Computed values

Calculations on a (11-20) slab of rhombohedral ordered Cd<sub>0.25</sub>Hg<sub>0.75</sub>Se<sub>0.5</sub>Te<sub>0.5</sub> (No. 160) (d<sub>slab</sub> = 11.2 Å) with HSE12 yield a calculated bandgap energy of 1.39 eV.
Calculations on Pb substituting for Ge in Sc3CoIn3Ge2 (P31m) (1 in 6) with r2SCAN+SOC (remark: doubtful: it includes the strain energy of another functional's geometry) yield a substitutional energy of 1.10 eV.
Calculations on orthorhombic Ba<sub>2</sub>SrO<sub>3</sub> (No. 71) with DFT (r2SCAN) yield a ΔE<sub>f</sub> of -2.81 eV per atom.
Calculations on a (100)-oriented surface of tetragonal CeCu2Si2 (#139) (6.0 Å film) with DFT (r2SCAN) yield a mean distance to the closest neighbouring atom of 2.486 angstrom, a distance between the top and bottom atomic planes of the slab of 4.223 angstrom and a closest atom–atom distance of 2.325 angstrom.
With DFT (r2SCAN), we obtain for O at the N position in hexagonal HfN (No. 194) (1 of 16 replaced) an a of 3.168 angstrom, a cell length c of 10.71 angstrom, a mean distance between the dopant and its 6 nearest neighbours of 2.312 angstrom and a relative change in volume per atom of 0.059 %.
Calculations on Zr at the Fe position in L12 Fe<sub>3</sub>Ge (4.17% Zr substitution) with DFT (PBEsol) yield a DOS within ~0.4 eV of E<sub>F</sub> of 0.969 states/eV per atom, a spin polarization around the Fermi energy of -41.52 %, a cell spin magnetic moment of 46.86 μ_B and a largest local spin magnetic moment μ<sub>spin</sub> of 2.301 μ_B.
With rVV10, we obtain for a two-dimensional crystal of monoclinic TiSn<sub>2</sub>TaS<sub>8</sub> (No. 10) (1-layer) a cleavage energy E<sub>cl</sub> of 0.37 J m-2.
With DFT (r2SCAN), we obtain for Fe substituting for Ag in AgGaTe2 (I-42d) (1 in 8) a cell spin magnetic moment of 3 μ_B and a largest local spin magnetic moment μ<sub>spin</sub> of 2.921 μ_B.
With DFT (LDA), we obtain for a neutral N interstitial in Zr4N3 (I4/mmm) (35-atom cell) a DOS within ~0.4 eV of E<sub>F</sub> of 0.417 states/eV per atom.
Calculations on a neutral Te-on-Se antisite (site 2 of 5) in a sheet of In5GaTeSe5 (36-atom cell) with DFT (PBEsol) yield an ionization potential of 5.62 eV.
With TM, we obtain for La2Ru2Al (C2/c) a ΔE<sub>f</sub> of -0.31 eV per atom.
With DFT (r2SCAN), we obtain for hexagonal CaCdPH (No. 186) a directionally averaged hole effective mass (harmonic mean) of 0.650 mₑ.